DFT results

crystal, space group, case, theory, remark, result
substitutional nitrogen impurity (N_O) in amorphous InGaZnO₄, -, "at an O site originally bonded to Ga at 1.92 Å, Zn at 2.00 Å, Ga at 2.11 Å, In at 2.25 Å, Fermi level at the conduction band minimum, against ½N2 and ½O2", DD-PBE0, "a learned potential made the glass; not checked against measurements, and a related check on crystals missed; a single hole may be bound too weakly; one site in one model", E_f (q = 0) 4.89 eV
atom of bromine bound to the Si termination of TiSi(210) (axes chosen so that b < c < a), -, -, rev-vdW-DF2, this method missed its lab check, adsorption energy E_ads (negative = bound) -3.24 eV; formation energy w.r.t. HBr(g) + H₂(g) -1.55 eV
amorphous SiO2 with 4.1 Si-CH3 per nm², -, "etch step (*O)2Si(CH3)2 + HF(g) + HF(g) → (*O)2SiF(CH3) + CH4(g) + HF(g) (HF replacing CH3, with a second HF as the proton's relay), at the Si that starts bonded to O at 1.64, O at 1.65, C at 1.84 and C at 1.85 Å, whose 1.85 Å bond breaks, 1.45 nm² cell", r²SCAN+rVV10, not checked against measurements; may include the release of crowding strain; one patch of a glass that a learned potential made; one site of one small amorphous model, reaction energy from separated reactants to separated products -1.66 eV; reaction energy from separated reactants to adsorbed products -2.24 eV
monoclinic hafnia, P2₁/c, "P_O defect, O site in a shell of 3 Hf, mean radius 2.08 Å, charge states +3 and +2 with net moments of 0 μB and 1 μB respectively, the +3 state being metastable", hybrid DFT (HSE06), "it has rearranged away from the named sites; one charge is never the lowest (negative U); one vibration describes it poorly; such barriers missed their lab check, and real ones can be far lower", "classical electron capture barrier at charge +3 from the configuration coordinate diagram 0.98 eV; Marcus electron-capture barrier, q = +3 0.10 eV"
gas-phase ion-pair formation e⁻ + SnMe3Et → SnMe3⁻ + C2H5⁺ + e⁻, -, -, r²SCAN-D4//ωB97X-D3(BJ), not checked against measurements, reaction threshold energy from thermochemistry at 0 K 9.25 eV
elementary step TaBr* + H* → Ta* + HBr* on Al₃Ta(110) with Al termination, -, -, harmonic transition-state theory on rev-vdW-DF2, this method missed its lab check on barriers, "log₁₀(k_−1/s⁻¹), reverse step, per site with θ = 1 for each reacting adsorbate, T = 300 °C 12.3"
trigonal lithium niobate, -, Naᵢ defect, hybrid DFT (HSE06), the guest may have taken a host atom's site; this charge state isn't settled, "shortest Na–O separation, defect charge +1 2.16 Å; shortest Na–O separation, defect charge 0 2.16 Å"
CH₄ adsorbed on 4H-SiC(0001) with monolayer OH termination of the top Si atoms, -, "undissociated, 1.02 molecules/nm²", ωB97M-V//r²SCAN+rVV10, not checked against measurements; an idealized termination, adsorption energy (negative if bound) -0.14 eV
(0001)-oriented β-Si₃N₄ with surface concentrations of 6.0 × 10¹⁴ NH₂/cm² and 6.0 × 10¹⁴ NH/cm², -, "C atom (in C2H7AlN; bonded to 2 H, C and Al) of the adsorbed product of the step N-AlEt2* + NH3 → N-AlEt(NH2)* + C2H6 (earlier: AlEt3 monomer binds at N-H and loses Et as C2H6), θ = 0.67 nm⁻²", r²SCAN ΔSCF on r²SCAN+rVV10 geometries, "its lab check passed, but had no case like this; the product may have lower forms", carbon 1s ionisation energy referred to the adsorbate-free surface's vacuum level after calibration against a single measured line 287.42 eV
"vacancy-compensated Y-doped Pca2₁ Hf₀.₅Zr₀.₅O₂, Y on 6.25% of cation sites and vacancies on 1.56% of O sites", -, "ε = -3% (biaxial), (111) film, Hf₁₅Zr₁₅Y₂O₆₃ SQS supercell, uniform P reversal, oxygen moving across the cation planes via a Pbcm structure", r²SCAN+rVV10, not checked against measurements, "energy barrier for polarization reversal 122.7 meV per formula unit; reaction energy of polarization switching, E_final − E_initial, without dopant rearrangement 12.0 meV per formula unit; Psp (half the switching charge along c) 65.4 μC cm⁻²; out-of-plane component of the spontaneous polarization (Ps) 39.5 μC cm⁻²"
the aqueous cleavage of the Si-O bond of Si(OH)2F-OSiH3 (a cluster model of SiO2) by acid hydrolysis with H3O⁺, -, "3 further explicit waters, etchant at 1 mol/L, associative path", DLPNO-CCSD(T)/CBS//B3LYP-D4 plus ωB97M-V/SMD solvation, "this method missed its lab check; probably too high, as the hydronium must stay beside the bond", "G(reactant complex) − G(separated reactants) at 25 °C 35.1 kJ/mol; Gibbs free energy of the first intermediate (adduct) relative to the separated reactants at 25 °C 66.5 kJ/mol; ΔG‡ of TS2 (2 H transfers) measured from the separated reactants at 25 °C 95.5 kJ/mol; ΔG(separated reactants → adduct Int2) at 25 °C 86.6 kJ/mol; relative Gibbs energy of TS3 (Si-O scission, 25 °C, separated reactants = 0) 87.3 kJ/mol; Gibbs energy ΔG of the post-reactive complex relative to the reactants at infinite separation (25 °C) 60.3 kJ/mol"
hexagonal gallium nitride, -, "Sb_N defect, q = +1, S = 1/2, approximately C1 symmetry", hybrid DFT (HSE06), -, spin population summed over all Ga atoms 0.18 electrons; spin population summed over all N atoms 0.43 electrons; spin population summed over all Sb atoms 0.39 electrons
Lu₃Ir, Pnma, "at the r2SCAN equilibrium geometry, lattice constants ordered c < a < b", DFT (PBEsol), -, average Fermi velocity 2.65 ×10⁵ m/s
cubic diamond (carbon), -, "B_C-O_C pair, q = +1", DFT (r2SCAN), such values missed their lab check, "C 1s core-electron binding energy shift ΔCEBE referenced to defect-free bulk (initial-state model, mean of 3 atoms at a distance of 2.0 Å from the defect centre) -0.49 eV; C 1s core-electron binding energy shift ΔCEBE referenced to defect-free bulk (initial-state model, mean of 3 atoms at a distance of 2.1 Å from the defect centre) 3.03 eV; C 1s core-electron binding energy shift ΔCEBE referenced to defect-free bulk (initial-state model, mean of 3 atoms at a distance of 2.6 Å from the defect centre) 1.11 eV; initial-state C 1s core-level binding energy shift relative to the pristine crystal, averaged over 3 atoms at 3.2 Å from the defect center (lower value of 2 inequivalent site types at that distance) 0.40 eV; average initial-state C 1s core-level shift (CLS, binding-energy scale) from pristine bulk for 3 atoms in the shell 3.2 Å from the defect center, higher in value of the shell's 2 environments 1.19 eV"
MgO, Fm-3m, "P on O's site, charge -1, no free-carrier scattering, 1e20 defects/cm³", r²SCAN + T-matrix and Boltzmann transport, this method missed its lab check on dopants that give free carriers; the defect's scattering is probably a little low, "average phonon-defect relaxation rate 1/τ at 2 THz, force-constant change only 0.24 ns⁻¹; average phonon-defect relaxation rate 1/τ at 3 THz, force-constant change only 1.8 ns⁻¹; average phonon-defect relaxation rate 1/τ at 4 THz, force-constant change only 9.5 ns⁻¹; average phonon-defect relaxation rate 1/τ at 6 THz, force-constant change only 290 ns⁻¹; average phonon-defect relaxation rate 1/τ at 8 THz, force-constant change only 200 ns⁻¹; average phonon-defect relaxation rate 1/τ at 12 THz, force-constant change only 260 ns⁻¹"
gaseous BiBr2⁻, -, "triplet, anion of: bismuth dibromide", PBE0-D3(BJ)//ωB97X-D3(BJ), -, electronic energy of the singlet state with respect to the triplet state 0.27 eV
Ga₂O₃ in the amorphous phase, -, "Ga atom (neighbours O at 1.81, 1.86, 1.88 and 1.96 Å; nearest metal Ga at 3.17 Å; 2.65 Å from the defect) at interstitial H (charge +1; as a hydroxyl; nearest metals Ga at 2.3 Å, Ga at 2.6 Å, Ga at 2.7 Å, Ga at 2.8 Å and Ga at 2.9 Å)", HSE06 ΔSCF on r²SCAN geometries, "not checked against measurements; a learned potential made the glass; includes a lasting rearrangement of the glass; without the cell's charged background, about 0.2 eV higher per unit of positive charge", core-electron binding energy shift ΔCEBE of Ga 2p from the Ga mean in the defect-free film 0.77 eV
scandium (Sc), P6₃/mmc, (0001) ESF, PBEsol on r²SCAN geometries, not checked against measurements, planar fault energy 262 mJ/m²
"thermal ALD of Al3Ti on Al-terminated Al3Ti(110) from Ti(CH3CH(CH3)O)4, then Al(C2H5)3", -, "doses: 10 Pa for 2 s then 100 Pa for 10 s, with 5 s purges", a mean-field microkinetic model on rev-vdW-DF2 (worse than guessing on published processes), "this model missed its lab check; the model has no sink for the precursor's carbon, so any that stays limits growth; saturation is unsure, as dense layers rebuild the surface; no growth of Al3Ti, with solid C favoured; that may be false, as this functional puts deposition too far uphill; the co-reactant alone keeps depositing its own metal; not yet steady", net per-cycle Al growth at 400 °C 0.21 atoms/nm²; net per-cycle Ti growth at 400 °C 0.00 atoms/nm²
clean Rh(111), -, "surface Rh atom (bonded to 9 Rh, and to N and Si of the adsorbate; 0.1 Å above the adsorbate-free surface's top heavy atom) beside reacted SiH2(NMe2)2 (split into C4H12N2Si (on Rh) and 2 × H (on Rh)), θ = 1.01 nm⁻²", r²SCAN on r²SCAN+rVV10 geometries, other products may be lower, "Rh Bader charge (ground state) 0.07 e; final-state partial charge on Rh from Bader analysis, including the charge of the core hole -0.04 e"
zero-bias MIM junction of FE HfO₂(001) (Pca2_1) with Re(0001) on both sides, -, "t = 8 cation layers, hcp Re strained to film, monodomain, abrupt interfaces, P = 0 for cubic fluorite", r²SCAN+rVV10, this method missed its lab check; the electrode is strained by up to 5.3%; includes any change in the interface's bonding, "electron barrier change ΔΦn upon polarization switching (away from the electrode minus toward it) -1.07 eV; electron barrier change ΔΦn upon switching, scaled to the thick-film limit (polarization away from the electrode minus toward it) -0.87 eV; effective screening length λ_eff -0.070 Å"
planar-constrained hexagonal h-AlN with 33.3% of the cations replaced by Gd, -, "on a wurtzite-phase (0001) template at +1% epitaxial strain, single quasirandom Al₃₂Gd₁₆N₄₈ supercell", r²SCAN+rVV10, -, effective coordination of Al atoms 3.5; average bond length of Al 1.872 Å; effective coordination of Gd atoms 4.2; average bond length of Gd 2.237 Å; effective coordination of N atoms 2.9; average bond length of N 1.906 Å
NbI₅ surface species on a NbSi₂(101̄2) slab with silicon termination, -, -, detailed balance with unit sticking on r²SCAN+rVV10//rev-vdW-DF2, "the same calculation in rev-vdW-DF2 missed its lab check on binding energies; some starts fell apart, so it may be short-lived", log10 of the desorption rate constant in s⁻¹ at 200 °C -19.5; log10 of the desorption rate constant in s⁻¹ at 300 °C -13.0; log10 of the desorption rate constant in s⁻¹ at 400 °C -8.4
C₂H₂_ads → CHC_ads + H_ads on silicon-terminated TaSi₂(101̄2), -, -, optB88-vdW//rev-vdW-DF2, the same calculation in rev-vdW-DF2 missed its lab check, activation barrier relative to the adsorbed reactant 0.99 eV; transition-state energy referenced to the vapor-phase reactant -1.58 eV
gas-phase dissociation B(SMe)3⁺ → B(SMe)2⁺ + SMe, -, -, ωB97M-V//ωB97X-D3(BJ), not checked against measurements, energy of dissociation at 0 K 1.86 eV
gaseous pentamethylcyclopentadiene (C5Me5H), -, "C atom (bonded to 3 H and C; C-C 1.53 Å), isolated molecular species", r²SCAN on r²SCAN+rVV10 geometries, -, "C Bader charge (ground state) 0.03 e; final-state partial charge on C from Bader analysis, including the charge of the core hole -1.08 e"
gaseous RuOBr3⁺, -, "triplet, cation of: tribromooxoruthenium", ωB97X-D3(BJ), -, stockholder (Hirshfeld) charge on Ru 0.69 e; stockholder (Hirshfeld) charge on O -0.11 e; partial charge per Br atom (Hirshfeld) 0.14 e; unpaired spin population on ruthenium from Hirshfeld analysis 1.00; unpaired spin population on oxygen from Hirshfeld analysis 0.31; Hirshfeld spin population on each Br atom 0.23
the reaction BHF* → BH* + F* on Ir(211), -, -, optB88-vdW//rev-vdW-DF2, the same calculation in rev-vdW-DF2 missed its lab check, activation barrier relative to the adsorbed reactant 0.89 eV
La-doped HfO₂/SiO₂ bilayer on the Si(001) substrate, -, Si atom (bonded to 4 O at 1.59 to 1.66 Å; 0.1 Å into the amorphous HfO2 from the SiO2/HfO2 interface nearest the channel's upper face) in a stack, r²SCAN ΔSCF on HSE06 geometries, atoms' shifts narrowly missed their lab check; one small model of the interface; the frozen core made Si's shifts 12% too large in test molecules; includes this model's interface dipole, ΔEB(Si 2p) referenced to the average line position inside the silicon 2.72 eV
platinum (Pt), Fm3̄m, "F at a vacancy trap site, F coordinated by 12 Pt", DFT (r2SCAN), "run without spin, though r2SCAN would give the crystal moments", nearest F–Pt separation 2.76 Å; off-center displacement of F from the vacancy at the nearest ideal Pt site 0.00 Å
ZrAu₃, Pmmn, "(010) surface on top, current in-plane and orthogonal to [100], single-crystal, purely diffuse surfaces, a the shorter of the a and b axes", r²SCAN + a Boltzmann size-effect model, not checked against measurements; its bulk resistivity comes from a calculation that missed its lab check, "film resistivity ρ at t = 5 nm, T = 295 K 64.1 micro-ohm cm; film resistivity ρ at t = 10 nm, T = 295 K 52.9 micro-ohm cm; film resistivity ρ at t = 20 nm, T = 295 K 47.3 micro-ohm cm"
interstitial oxygen in amorphous indium gallium zinc oxide (In:Ga:Zn = 5:1:3), -, "at a site where it rests at charge 0 as a peroxide ion, with O bonded to Ga at 2.03 Å, Zn at 2.14 Å, In at 2.37 Å, and O bonded to Zn at 2.13 Å, Zn at 2.21 Å, In at 2.31 Å, Fermi level at the conduction band minimum, against ½O2", HISS, "a learned potential made the glass; not checked against measurements, and a related check on crystals missed; one site in one model", E_f (q = 0) 0.61 eV; E_f (q = -2) -1.43 eV